DFT results

Calculations on Li3LuAt6 in C2/m with HSE yield a theoretical band gap Eg of 3.6 eV.